Calculated properties

α-cristobalite SiO2(101) with 4.9 single silanols per nm², reaction O-InEt2* + H2O → O-InEt(OH)* + C2H6 (co-reactant's ligand exchange; following O-H* + InEt3 → O-InEt2* + C2H6; the grafted In is bonded to one O and one OH of the surface), 1.63 nm² cell; r²SCAN+rVV10 (remark: not checked against measurements; includes a rearrangement of the surface); ΔE_ads of the pre-reaction complex (negative when bound): -0.79 eV